DFT results

MnPt$_{2}$Al$_{4}$ (R$\bar{3}$m) was studied in DFT (r2SCAN), where its net moment equals 0.52 μB/atom.
Within hybrid DFT (HSE06), a (110)-oriented YScAgCu surface (F$\bar{4}$3m) (film thickness 7.2 Å) is found to have a work function of 3.29 eV.
A neutral vacant N site in LaN$_{2}$ (I4/mmm) (24-atom supercell, La-rich conditions) was studied in hybrid DFT (HSE06) (remark: doubtful: it includes the strain energy of another functional's geometry), where its defect formation energy equals -2.05 eV.
WCo$_{2}$Ni (I$\bar{4}$m2) was studied in EAM (force field), where its volume equals 12.1 Å³/atom.
Within DFT (r2SCAN), a (010)-oriented La$_{2}$AlSi surface (Pmc2$_{1}$) (film thickness 6.1 Å) is found to have a work function of 3.18 eV.
Within DFT-PBEsol, a neutral vacant Ga site (site 2 of 3) in ZrCu$_{6}$Ga$_{6}$ (C2/m) (26-atom supercell, referenced to the pure elements) is found to have a defect formation energy of 1.61 eV.
YRu6P4 (P-6m2) was studied in hybrid DFT (HSE06), where its density of states within about 0.4 eV of the Fermi level equals 0.311 states/eV per atom.
Within hybrid DFT (HSE06), N substituting for O (site 5 of 5) in MgZrTiO$_{5}$ (Cmc2$_{1}$) (with 10% nitrogen) is found to have a calculated widest gap near the Fermi level of 2.212 eV, a calculated gap between filled and empty levels of 2.212 eV, a net spin moment of the cell of 1 μB and a largest spin moment on one atom of 0.675 μB.
a (100)-oriented V$_{7}$Co surface (I4/mmm) (film thickness 10.3 Å) was studied in DFT-PBEsol, where its work function equals 4.78 eV.
MgCd7SSe7 (P3m1) was studied in r²SCANh, where its calculated widest gap near the Fermi level equals 1.787 eV and its calculated gap between filled and empty levels equals 1.787 eV.
Ta$_{2}$Ti$_{3}$NbMo$_{10}$ (Amm2) was studied in DFT-PBEsol, where its bulk modulus equals 228 GPa.
Within DFT-PBEsol, a (11$\bar{2}$0)-oriented SrRuFeO$_{6}$ surface (P312) (film thickness 5.0 Å) is found to have a largest spin moment on one atom of 2.612 μB.
Within MACE-MPA-0 (machine-learned potential), a (11$\bar{2}$0)-oriented BaSrO$_{2}$ surface (P$\bar{6}$m2) (film thickness 9.1 Å) is found to have a surface energy of 0.71 J/m2.
Within DFT-PBEsol, TiSi$_{2}$C$_{3}$ (P3m1) (remark: doubtful) is found to have a mean electron mass of 0.82 m_e.
Within DFT (r2SCAN), YCo2Ga2 (I4/mmm) is found to have a bulk modulus of 123 GPa.
The (110) surface of RhNiZn2 (Fm-3m) (8.2 Å film) was studied in hybrid DFT (HSE06) (remark: doubtful: it includes the strain energy of another functional's geometry), where its surface energy equals 1.66 J/m2.
Co$_{4}$Pt$_{5}$Zn (P4/mmm) was studied in DFT-PBEsol, where its net moment equals 0.92 μB/atom.
Within DFT (r2SCAN), O substituting for N (site 2 of 6) in TaW$_{4}$MoN$_{6}$ (P3m1) (1 in every 24 substituted) is found to have a lattice constant a of 2.942 Å, a lattice constant c of 19.04 Å, a mean distance from the doped site to its 4 nearest neighbours of 2.129 Å and a change in volume per atom of -0.085 %.
a (110)-oriented ZrTiCu surface (I4mm) (film thickness 8.6 Å) was studied in DFT (r2SCAN), where its mean distance to the nearest neighbour equals 2.618 Å, its distance between the film's outermost nuclei equals 6.593 Å and its shortest distance between two atoms equals 2.496 Å.
Within DFT-PBEsol, Sc$_{5}$SnBi$_{4}$ (I4/m) is found to have a lowest optical phonon at the zone centre (negative if imaginary) of 46.79 cm⁻¹.
A neutral Zn-on-Ir antisite in ZnIrF$_{6}$ (R$\bar{3}$) (32-atom supercell, referenced to the pure elements) was studied in DFT-PBEsol, where its defect formation energy equals -1.75 eV.
The (010) surface of Ag2CdSiSSe3 (Cm) (4.1 Å film) was studied in DFT (r2SCAN), where its calculated band gap equals 2.27 eV.
Within SOGGA, a (100)-oriented ZrPd$_{3}$ surface (I4/mmm) (film thickness 7.9 Å) is found to have a work function of 4.22 eV.
A neutral vacant C site (next to 6 Nb) in Nb$_{3}$TiC$_{2}$Sn$_{2}$ (P3m1) (32-atom supercell) was studied in r²SCAN+SOC, where its density of states within about 0.4 eV of the Fermi level equals 0.532 states/eV per atom.